Simulation summary

Na2PoI6 [I4/m]
functional: GGA-PBEsol
E_f: -0.82 eV atom⁻¹